DFT results

Calculations on trigonal Na3Ag3Mn3Te5S (P3, trigonal) (dopants on mutually distant sites) with PBEsol+DMFT (remark: not the ground state) yield a largest lasting moment of a d shell in the paramagnet of 4.830 μB and a largest instantaneous moment of a d shell of 4.848 μB.
Calculations on a nickel-for-rhodium substitution (NiRh) in rhombohedral Ca2Rh3Pt (R-3m, rhombohedral) (1 of 12 replaced) with PBEsol+DMFT yield a largest lasting moment of a d shell in the paramagnet of 0.241 μB and a largest instantaneous moment of a d shell of 1.164 μB.
Calculations on a neutral Mo vacancy in Ni2Mo3O8 (P63mc) (26-atom cell) with PBEsol+DMFT yield a largest lasting moment of a d shell in the paramagnet of 1.900 μB and a largest instantaneous moment of a d shell of 1.934 μB.
With PBEsol+DMFT, we obtain for a gallium-for-aluminum substitution (GaAl) (next to 8 Al, 2 Sc and 2 Ti) in tetragonal ScTiAl6 (P4/mmm, tetragonal) (1 of 24 replaced) a largest lasting moment of a d shell in the paramagnet of 0.142 μB and a largest instantaneous moment of a d shell of 1.655 μB.
Calculations on a scandium-for-vanadium substitution (Sc_V) in trigonal MoVSe2Te2 (P3m1, trigonal) (1 of 4 replaced) with PBEsol+DMFT yield a largest lasting moment of a d shell in the paramagnet of 0.899 μB and a largest instantaneous moment of a d shell of 2.037 μB.
With PBEsol+DMFT, we obtain for tetragonal HfFeGa5 (P4/mmm, tetragonal) a largest lasting moment of a d shell in the paramagnet of 0.230 μB, a largest instantaneous moment of a d shell of 1.698 μB and a mass enhancement of the quasiparticles of 1.215.
Calculations on cubic MnFeRhSi (F-43m, cubic) with PBEsol+DMFT yield a largest lasting moment of a d shell in the paramagnet of 3.376 μB and a largest instantaneous moment of a d shell of 3.571 μB.
Calculations on the rhombohedral Ta12Cr (10-11) surface (R-3m, rhombohedral) (thickness t = 9.2 Å) with PBEsol+DMFT yield a largest lasting moment of a d shell in the paramagnet of 0.314 μB, a largest instantaneous moment of a d shell of 1.969 μB and a mass enhancement of the quasiparticles of 1.036.
With PBEsol+DMFT, we obtain for the (110) surface of NiAl5 (P4/mmm) (3.9 Å film) a largest lasting moment of a d shell in the paramagnet of 0.015 μB, a largest instantaneous moment of a d shell of 0.921 μB and a mass enhancement of the quasiparticles of 1.029.
Calculations on orthorhombic Ni2InTe (Pbcm, orthorhombic) with PBEsol+DMFT yield a largest lasting moment of a d shell in the paramagnet of 0.098 μB, a largest instantaneous moment of a d shell of 0.967 μB and a mass enhancement of the quasiparticles of 1.325.
Calculations on orthorhombic Ti3NbMn4 (Pmmm, orthorhombic) with PBEsol+DMFT yield a largest lasting moment of a d shell in the paramagnet of 0.366 μB and a largest instantaneous moment of a d shell of 1.935 μB.
With PBEsol+DMFT, we obtain for the monoclinic MnNi4Ge (100) surface (C2/m, monoclinic) (thickness t = 3.7 Å) a largest lasting moment of a d shell in the paramagnet of 3.479 μB and a largest instantaneous moment of a d shell of 3.639 μB.
With PBEsol+DMFT, we obtain for an antimony-for-molybdenum substitution (Sb_Mo) in trigonal TiV2MoN4 (P3m1, trigonal) (1 of 4 replaced) a largest lasting moment of a d shell in the paramagnet of 0.456 μB and a largest instantaneous moment of a d shell of 1.808 μB.
With PBEsol+DMFT, we obtain for Ti4VC2N3 (R3m) a largest lasting moment of a d shell in the paramagnet of 0.324 μB and a largest instantaneous moment of a d shell of 1.835 μB.
With PBEsol+DMFT, we obtain for a (11-20) film of BaLaPd2Ga2 (about 9 Å thick) a largest lasting moment of a d shell in the paramagnet of 0.014 μB, a largest instantaneous moment of a d shell of 0.728 μB and a mass enhancement of the quasiparticles of 1.005.
With PBEsol+DMFT, we obtain for a sulfur-for-oxygen substitution (SO) in rhombohedral CdCoC2O6 (R-3, rhombohedral) (1 of 24 replaced) a largest lasting moment of a d shell in the paramagnet of 2.879 μB and a largest instantaneous moment of a d shell of 2.901 μB.
With PBEsol+DMFT, we obtain for a neutral C vacancy (site 3 of 3) in CsNiC3N3S3 (P21/c) (44-atom cell) a largest lasting moment of a d shell in the paramagnet of 1.799 μB and a largest instantaneous moment of a d shell of 1.868 μB.
Calculations on monoclinic Mg4FePt5Pd4 (C2/m, monoclinic) (near pair) with PBEsol+DMFT yield a largest lasting moment of a d shell in the paramagnet of 2.764 μB and a largest instantaneous moment of a d shell of 2.890 μB.
With PBEsol+DMFT, we obtain for Ni4Zn (I4/m) a largest lasting moment of a d shell in the paramagnet of 0.218 μB, a largest instantaneous moment of a d shell of 0.997 μB and a mass enhancement of the quasiparticles of 2.014.
Calculations on a neutral Ni vacancy (4-fold site) in AuNi5Se8 (F-43m) (28-atom cell) with PBEsol+DMFT yield a largest lasting moment of a d shell in the paramagnet of 0.146 μB and a largest instantaneous moment of a d shell of 1.094 μB.
Calculations on a chromium-for-hafnium substitution (CrHf) in Th3P4-type trihafnium tetranitride (1 of 12 replaced) with PBEsol+DMFT yield a largest lasting moment of a d shell in the paramagnet of 2.085 μB and a largest instantaneous moment of a d shell of 2.517 μB.
With PBEsol+DMFT, we obtain for Rh substituting for V in B-V2O5 (C2/c) (1 in 8) a largest lasting moment of a d shell in the paramagnet of 0.940 μB and a largest instantaneous moment of a d shell of 1.624 μB.
With PBEsol+DMFT, we obtain for the (110) surface of ZrPd2Ag (P4/mmm) (4.8 Å film) a largest lasting moment of a d shell in the paramagnet of 0.000 μB, a largest instantaneous moment of a d shell of 0.746 μB and a mass enhancement of the quasiparticles of 1.008.
With PBEsol+DMFT, we obtain for a neutral Mo vacancy (next to 6 C) in CrMoCN (P-3m1) (32-atom cell) a largest lasting moment of a d shell in the paramagnet of 0.106 μB and a largest instantaneous moment of a d shell of 1.856 μB.
With PBEsol+DMFT, we obtain for the (001) surface of Mn2CuAs2O8 (P-1) (6.2 Å film) a largest lasting moment of a d shell in the paramagnet of 4.845 μB and a largest instantaneous moment of a d shell of 4.860 μB.
With PBEsol+DMFT, we obtain for tetragonal FePt3 (I4/mmm, tetragonal) a largest lasting moment of a d shell in the paramagnet of 2.823 μB and a largest instantaneous moment of a d shell of 2.986 μB.
With PBEsol+DMFT, we obtain for PdAgO2 (P2/m) a largest lasting moment of a d shell in the paramagnet of 0.014 μB and a largest instantaneous moment of a d shell of 1.128 μB.
With PBEsol+DMFT, we obtain for the orthorhombic Sc2PtPdGa4 (010) surface (Amm2, orthorhombic) (thickness t = 6.3 Å) a largest lasting moment of a d shell in the paramagnet of 0.018 μB, a largest instantaneous moment of a d shell of 0.764 μB and a mass enhancement of the quasiparticles of 1.002.
Calculations on a manganese-for-molybdenum substitution (MnMo) in A15 Mo3Pt (1 of 24 replaced) with PBEsol+DMFT yield a largest lasting moment of a d shell in the paramagnet of 2.387 μB and a largest instantaneous moment of a d shell of 2.955 μB.
Calculations on a cobalt-for-nickel substitution (CoNi) in normal spinel nickel(II) aluminate (25% Co doping) with PBEsol+DMFT yield a largest lasting moment of a d shell in the paramagnet of 2.863 μB and a largest instantaneous moment of a d shell of 2.886 μB.
Calculations on the layered perovskite Sr2VO4 (100) surface (thickness t = 3.8 Å) with PBEsol+DMFT yield a largest lasting moment of a d shell in the paramagnet of 0.944 μB and a largest instantaneous moment of a d shell of 1.541 μB.
With PBEsol+DMFT, we obtain for tetragonal Ni2AgSi (P4/mmm, tetragonal) a largest lasting moment of a d shell in the paramagnet of 0.030 μB, a largest instantaneous moment of a d shell of 0.952 μB and a mass enhancement of the quasiparticles of 1.183.